{"compound": "cubic GeTe(100)/MgGeP₂(001)", "method": "r2SCAN+rVV10 with HSE06 band edges", "VBO (GeTe relative to MgGeP₂) [eV]": 0.55, "CBO (GeTe relative to MgGeP₂) [eV]": -1.25}